Computed values

Task: estimate the HSE06 result for Sr2Ca2Au (C2/m, #12).
Answer: density of electronic states g(E) within roughly 0.4 eV on either side of the Fermi level 0.821 states/eV per atom

Q: What does HISS give for the (10-11) surface plane of corundum-type V2O3 (R-3c, #167) (film thickness 4.0 Å) (remark: doubtful)?
A: The E_vac − E_VBM is 6.19 eV.

Q: What does sX-LDA give for ScO (R-3m, #166)?
A: The theoretical VBM–CBM gap is 0.00 eV.

Q: What does HSE06 give for Ge5Si (P-6m2, #187)?
A: The theoretical maximum gap around the Fermi energy is 0.632 eV and the theoretical energy gap between occupied and unoccupied states is 0.632 eV.

Q: What does HSE03 give for Sc6As2SeS3 (C2, #5)?
A: The theoretical VBM–CBM gap is 0.00 eV.

Task: estimate the optB88-vdW result for the (110) surface plane of NbW4 (C2/m, #12) (film thickness 12.7 Å).
Answer: density of electronic states g(E) within roughly 0.2 eV on either side of the Fermi level 0.664 states/eV per atom

Task: estimate the HSE06 result for the (010) surface of Mg2Zn2Se3Te (Cm) (4.2 Å film).
Answer: mean distance to the closest neighbouring atom 2.444 Å, separation of the film's two opposite outermost atomic planes 3.410 Å and shortest interatomic distance d_min 2.383 Å

Task: estimate the r2SCAN+D3(BJ) result for an ultrathin sheet of HfNb2Se6 (C2/m, #12) (2-layer-thick film).
Answer: work function Φ 5.30 eV

Task: estimate the HISS+SOC result for the (010) surface of LaInO3 (P21/m) (4.1 Å film).
Answer: E_vac − E_VBM 6.82 eV

Task: estimate the LDA result for a palladium dopant on an iridium site in RuIr3 (P63/mmc, #194) (1/18 substitution) (remark: doubtful: it includes the strain energy of another functional's geometry).
Answer: substitution energy 0.47 eV

Task: estimate the r2SCAN result for Li8SO3 (Pm-3m, #221) (remark: doubtful: it includes the strain energy of another functional's geometry).
Answer: E_mix (ref. Li2S and Li2O, both Fm-3m) 121.6 meV atom⁻¹

Q: What does r2SCAN give for a neutral copper monovacancy in Rh3CuAl2 (P4/mmm, #123) (24-atom host supercell)?
A: The density of electronic states g(E) within roughly 0.4 eV on either side of the Fermi level is 0.608 states/eV per atom.

Task: estimate the r2SCAN+SOC result for the (110) surface plane of YScIrZn (F-43m, #216) (film thickness 4.7 Å).
Answer: work function Φ 3.11 eV

Task: estimate the r2SCAN result for the (10-10) surface plane of Zr2Ni4InGa (P-3m1, #164) (film thickness 10.8 Å).
Answer: work function Φ 3.78 eV

Task: estimate the BEEF-vdW result for the (110) surface plane of Sc2Ni6Si (C2/m, #12) (film thickness 8.6 Å).
Answer: theoretical VBM–CBM gap 0.00 eV

Task: estimate the PBEsol result for Nb substituting for Ge in chalcopyrite ZnGeP2 (I-42d) (1 in 8).
Answer: substitution energy 0.90 eV